- AgLa5Se8 (space group I-4): r2SCAN+rVV10 (remark: without LO-TO splitting) highest zone-center phonon 179 cm-1
- BaMgSiO4 (space group P63): r²SCAN (remark: without LO-TO splitting) highest zone-center phonon 988 cm-1
- BiAlNi2Hf2 (space group I-42d): r²SCAN (remark: without LO-TO splitting) highest zone-center phonon 326 cm-1
- InAlSb2 (space group R3m): r2SCAN+rVV10 (remark: without LO-TO splitting) highest zone-center phonon 314 cm-1